DFT results

Formula, Space group, System, Method, Remark, Result
SnSrF4, P2_1, -, mBJ, -, theoretical VBM–CBM gap 4.71 eV
B2NP, P-6m2, -, r²SCAN+D3(BJ), doubtful, E_f 0.09 eV/atom
Al2GaInSc8N12, P-1, -1.5% biaxial strain parallel to (001), PBE, -, E_strained − E_unstrained 7.680 meV/atom; direction-averaged in-plane stress σ_ip (positive for tension) -7.656 GPa
Ni4MgSrO8, I-4m2, (110)-layered antiferromagnetic order, PBEsol+U, -, magnetic moment 0.00 μB/atom